Computed values

[r²SCAN] Hf₄SiC₂ (space group Cmcm): plasma energy in r2SCAN = 3.50 eV, resistivity at 300 K of a square wire 8 nm wide in r2SCAN = 35.8 μΩ cm, phonon-limited resistivity at 77 K by Ziman's formula in r2SCAN = 4.50 μΩ cm, Drude lifetime of the electrons at 300 K in r2SCAN = 11.7 fs, rise of the phonon-limited resistivity with temperature at 300 K in r2SCAN = 0.408 % per K, ratio of the highest to the lowest resistivity by direction = 2.10
[r²SCAN] Y3HgS (space group Pnma): plasma energy in r2SCAN = 2.07 eV, resistivity at 300 K of a square wire 8 nm wide in r2SCAN = 52.3 μΩ cm, phonon-limited resistivity at 77 K by Ziman's formula in r2SCAN = 18.45 μΩ cm, Drude lifetime of the electrons at 300 K in r2SCAN = 12.0 fs, rise of the phonon-limited resistivity with temperature at 300 K in r2SCAN = 0.351 % per K, ratio of the highest to the lowest resistivity by direction in r2SCAN = 7.98